Simulation summary

According to r2SCAN with HSE06's shift, amorphous Se-Te-Ge (24 at.% Te and 10 at.% Ge, balance Se) (remark: a learned potential made the glass; this method failed a lab check: Tauc gap, between like materials) has a theoretical Tauc gap of 1.18 eV. At the r2SCAN with HSE06's shift level, amorphous hafnium silicon magnesium oxide (Hf0.74Si0.18Mg0.08O1.92) (remark: a learned potential made the glass) shows a theoretical Tauc gap of 5.65 eV and a refractive index at 633 nm of 1.969. According to r2SCAN with HSE06's shift, amorphous lanthanum hafnium oxide (La0.62Hf0.38O1.69) (remark: a learned potential made the glass) has a theoretical Tauc gap of 5.21 eV and a refractive index at 633 nm of 2.068. According to r2SCAN with HSE06's shift, amorphous Sb-Te-Ge (30 at.% Te and 23 at.% Ge, balance Sb) (remark: a learned potential made the glass; this method failed a lab check: Tauc gap, between like materials) has a theoretical Tauc gap of 0.343 eV. According to r2SCAN with HSE06's shift, amorphous (Sn0.75Si0.25)O2 (remark: a learned potential made the glass) has a theoretical Tauc gap of 2.68 eV and a refractive index at 633 nm of 1.924. At the r2SCAN with HSE06's shift level, amorphous ZrScON (32.9 at.% Zr, 6.3 at.% Sc, 32.3 at.% O and 28.6 at.% N) (remark: a learned potential made the glass) shows a theoretical Tauc gap of 3.06 eV and a refractive index at 633 nm of 2.563. According to r2SCAN with HSE06's shift, amorphous Al56Hf44 oxynitride with 50% N (remark: a learned potential made the glass) has a theoretical Tauc gap of 3.75 eV and a refractive index at 633 nm of 2.177. At the r2SCAN with HSE06's shift level, amorphous SiCaON (35.1 at.% Si, 5.2 at.% Ca, 28 at.% O and 31.6 at.% N) (remark: a learned potential made the glass) shows a theoretical Tauc gap of 5.26 eV and a refractive index at 633 nm of 1.810. At the r2SCAN with HSE06's shift level, amorphous Hf72Mg23Sc5 oxide (remark: a learned potential made the glass) shows a theoretical Tauc gap of 5.50 eV and a refractive index at 633 nm of 2.027. At the r2SCAN with HSE06's shift level, amorphous titanium yttrium oxide (Ti0.64Y0.36O1.82) (remark: a learned potential made the glass) shows a theoretical Tauc gap of 4.33 eV and a refractive index at 633 nm of 2.240. At the r2SCAN with HSE06's shift level, amorphous Ge-Al-La-O (cation ratio Ge:Al:La = 85:10:5) (remark: a learned potential made the glass) shows a theoretical Tauc gap of 4.52 eV and a refractive index at 633 nm of 1.688. According to r2SCAN with HSE06's shift, amorphous aluminum barium magnesium oxide (Al0.51Ba0.39Mg0.1O1.255) (remark: a learned potential made the glass) has a theoretical Tauc gap of 5.06 eV and a refractive index at 633 nm of 1.725. At the r2SCAN with HSE06's shift level, amorphous Ge-Se-Te-S (24 at.% Se, 17 at.% Te and 9 at.% S, balance Ge) (remark: a learned potential made the glass; this method failed a lab check: Tauc gap, between like materials) shows a theoretical Tauc gap of 0.620 eV. According to r2SCAN with HSE06's shift, amorphous aluminum niobium hafnium oxide (Al0.66Nb0.27Hf0.07O1.805) (remark: a learned potential made the glass) has a theoretical Tauc gap of 4.26 eV and a refractive index at 633 nm of 1.928. At the r2SCAN with HSE06's shift level, amorphous strontium aluminum silicon oxide (Sr0.4Al0.3Si0.3O1.45) (remark: a learned potential made the glass) shows a theoretical Tauc gap of 5.75 eV and a refractive index at 633 nm of 1.643. At the r2SCAN with HSE06's shift level, amorphous silicon zirconium boron phosphorus oxide (Si0.59Zr0.19B0.16P0.06O1.95) (remark: a learned potential made the glass) shows a theoretical Tauc gap of 6.07 eV and a refractive index at 633 nm of 1.586. According to r2SCAN with HSE06's shift, amorphous LaHfON (22.8 at.% La, 18.6 at.% Hf, 32.8 at.% O and 25.8 at.% N) (remark: a learned potential made the glass) has a theoretical Tauc gap of 3.20 eV and a refractive index at 633 nm of 2.345. According to r2SCAN with HSE06's shift, amorphous La87Mg13 oxide (remark: a learned potential made the glass) has a theoretical Tauc gap of 4.91 eV and a refractive index at 633 nm of 2.083. At the r2SCAN with HSE06's shift level, amorphous Se-In-Ge-Sb (20 at.% In, 13 at.% Ge and 8 at.% Sb, balance Se) (remark: a learned potential made the glass; this method failed a lab check: Tauc gap, between like materials) shows a theoretical Tauc gap of 1.37 eV. According to r2SCAN with HSE06's shift, amorphous Ge-Se-Te (40 at.% Se and 17 at.% Te, balance Ge) (remark: a learned potential made the glass; this method failed a lab check: Tauc gap, between like materials) has a theoretical Tauc gap of 0.909 eV. At the r2SCAN with HSE06's shift level, amorphous Se-Ge-Te (39 at.% Ge and 21 at.% Te, balance Se) (remark: a learned potential made the glass; this method failed a lab check: Tauc gap, between like materials) shows a theoretical Tauc gap of 0.893 eV. According to r2SCAN with HSE06's shift, amorphous Hf58La21Ti21 oxide (remark: a learned potential made the glass) has a theoretical Tauc gap of 4.47 eV and a refractive index at 633 nm of 2.131. At the r2SCAN with HSE06's shift level, amorphous hafnium zirconium tantalum lanthanum oxide (Hf0.3Zr0.3Ta0.28La0.12O2.08) (remark: a learned potential made the glass) shows a theoretical Tauc gap of 5.03 eV and a refractive index at 633 nm of 2.095. According to r2SCAN with HSE06's shift, amorphous silicon sodium zirconium oxide (Si0.73Na0.2Zr0.07O1.7) (remark: a learned potential made the glass) has a theoretical Tauc gap of 6.36 eV and a refractive index at 633 nm of 1.531. According to r2SCAN with HSE06's shift, amorphous hafnium zirconium aluminum oxide (Hf0.43Zr0.33Al0.24O1.88) (remark: a learned potential made the glass) has a theoretical Tauc gap of 5.44 eV and a refractive index at 633 nm of 2.051. At the r2SCAN with HSE06's shift level, amorphous LaLuON (32.1 at.% La, 9.6 at.% Lu, 50.2 at.% O and 8.2 at.% N) (remark: a learned potential made the glass) shows a theoretical Tauc gap of 3.17 eV and a refractive index at 633 nm of 2.171. At the r2SCAN with HSE06's shift level, amorphous Ge-Se-Te-Sb (28 at.% Se, 25 at.% Te and 15 at.% Sb, balance Ge) (remark: a learned potential made the glass; this method failed a lab check: Tauc gap, between like materials) shows a theoretical Tauc gap of 0.622 eV. According to r2SCAN with HSE06's shift, amorphous Se-Ge-Sb (32 at.% Ge and 27 at.% Sb, balance Se) (remark: a learned potential made the glass; this method failed a lab check: Tauc gap, between like materials) has a theoretical Tauc gap of 0.580 eV. According to r2SCAN with HSE06's shift, amorphous silicon zinc oxide (Si0.65Zn0.35O1.65) (remark: a learned potential made the glass) has a theoretical Tauc gap of 4.45 eV and a refractive index at 633 nm of 1.581. At the r2SCAN with HSE06's shift level, amorphous Te-Ge-S-Se (28 at.% Ge, 17 at.% S and 10 at.% Se, balance Te) (remark: a learned potential made the glass; this method failed a lab check: Tauc gap, between like materials) shows a theoretical Tauc gap of 1.02 eV. At the r2SCAN with HSE06's shift level, amorphous tantalum yttrium hafnium oxide (Ta0.41Y0.34Hf0.25O2.035) (remark: a learned potential made the glass) shows a theoretical Tauc gap of 4.94 eV and a refractive index at 633 nm of 2.072. According to r2SCAN with HSE06's shift, amorphous Ba-Te-O (cation ratio Ba:Te = 23:77) (remark: a learned potential made the glass) has a theoretical Tauc gap of 3.70 eV and a refractive index at 633 nm of 2.046.